B2 caesium fluoride by r²SCAN => electron effective mass m* 0.62 m₀
MoAgCl4 in C2/c by r2SCAN+U+rVV10 => electron effective mass m* 3.60 m₀
C12H17N4O6P in Pmn21 by r2SCAN+rVV10 => electron effective mass m* 3.20 m₀
IrPtSrO6 in P312 by r²SCAN => electron effective mass m* 7.20 m₀